DFT results

* Br5ClInLi2Rb (space group P1): DFT (r2SCAN) average distance from Br to its 3 nearest neighbors 2.736 Å
* BrClI4Lu2 (space group Pm): r2SCAN+D3(BJ) average distance from Br to its 3 nearest neighbors 2.886 Å, average distance from Cl to its 3 nearest neighbors 2.790 Å
* Br4Cl2KNaTe (space group C2): DFT (r2SCAN) average distance from Br to its 3 nearest neighbors 3.000 Å, average distance from Cl to its 3 nearest neighbors 2.828 Å
* Br3ClSr4Te2 (space group Cm): r2SCAN+D3(BJ) average distance from Br to its 3 nearest neighbors 3.076 Å, average distance from Cl to its 3 nearest neighbors 2.933 Å
* BrClI2In4 (space group Cm): DFT-PBEsol average distance from Br to its 3 nearest neighbors 3.008 Å, average distance from Cl to its 3 nearest neighbors 2.918 Å
* BiBr5ClLi2Rb (space group P1): DFT (r2SCAN) average distance from Br to its 3 nearest neighbors 2.819 Å
* Br7ClSr4 (space group Pm): hybrid DFT (HSE06) average distance from Br to its 3 nearest neighbors 3.128 Å, average distance from Cl to its 3 nearest neighbors 2.946 Å